Q: What does DFT (PBEsol) give for the band of the torsion of OH bonded to Si (one mode per cell) at the reacting site before the step O-HfBr3* + H → O-HfBr2* + HBr (earlier: HfBr4 binds at O-H and loses Br as HBr) on α-cristobalite SiO2(101) slab bearing 4.9 single silanols (≡Si-OH) per square nanometer of surface (1.6 nm² surface cell) (remark: not checked against measurements; rough, from few k-points)?
A: The IR intensity per cell summed over both in-plane directions is 98 km/mol.

Task: estimate the rev-vdW-DF2 result for the band of the Ge-P stretch of PH2 bonded to Ge (one mode per cell) at the reacting site after the step PH3(g) → PH2* + H* (at two bonded surface atoms (bare Ge and bare Ge)) on Si(110) covered with hydrogen except at the reacting site (1.3 nm² surface cell) (remark: not checked against measurements; the product may have lower forms).
Answer: out-of-plane IR intensity per cell 0.7 km/mol

Q: What does r2SCAN+rVV10 give for the band of the scissor of NH2 bonded to Hf and Si (3 modes per cell) at the reacting site after the step N-H* + HfI4 → N-HfI3* + HI on β-Si3N4(0001) with 6.0 NH2 and 6.0 NH per nm² (1.5 nm² cell) (remark: not checked against measurements; the product may have lower forms)?
A: The out-of-plane IR intensity per cell is 6.6 km/mol.